Computed values

the reaction cyclo[CCCH(O)CHCHCH]* → CHCHCHCCCHO* on Ru(10-11) | RPBE//rev-vdW-DF2 | Ea from the adsorbed reactant 0.78 eV
loss of one Cl atom from adsorbed MoCl₄ to the Mo(110) surface, leaving MoCl₃* and Cl* | optB88-vdW//rev-vdW-DF2 (remark: the same calculation in rev-vdW-DF2 missed its lab check; the barrier may be too low, as DFT didn't follow the whole path; it probably has a faster way to split; the top lies below the separated reactants or products) | Ea from the adsorbed reactant 0.17 eV | transition-state energy relative to the gas-phase reactant -5.47 eV
decomposition of adsorbed CC(O)O to adsorbed CO₂ and adsorbed atomic carbon on the Rh(211) surface | optB88-vdW//rev-vdW-DF2 (remark: the same calculation in rev-vdW-DF2 missed its lab check) | Ea from the adsorbed reactant 0.89 eV
loss of one H atom from adsorbed AlH₂Cl to the Ir(111) surface, leaving AlHCl* and H* | rev-vdW-DF2 (remark: this method missed its lab check; a bond is so stretched that an adsorbate may be little more than its pieces) | Ea from the adsorbed reactant 0.14 eV